Computed values

Rb2NaZnF6 in Fm-3m, no. 225 (keeping the K2NaZnF6 lattice) was studied in hybrid DFT (HSE06) (remark: doubtful: the average over energy may be far from the value at the Fermi level itself, and can even change the other way), where its N(E) within ~0.2 eV of EF equals 0.792 states/eV per atom.